DFT results

[GLLB-SC] 2H-zinc sulphide, starting prototype: wurtzite: calculated energy gap = 3.6 eV [measured: band gap = 3.91 eV (2H, 2 K, gap at Gamma)]
[optB88-vdW] HgCd7S6Te2 (space group P3m1): heat of formation = -0.6 eV/atom